DFT results

Formula, Space group, Theory, Isotropic shear modulus [GPa], Isotropic Young's modulus [GPa], Isotropic Poisson's ratio, Elastic constant C11 [GPa], Elastic constant C12 [GPa], Elastic constant C13 [GPa]
Mn3O4, I41/amd, revPBE, 40.9, 108, 0.325, 229, 74.4, 73.1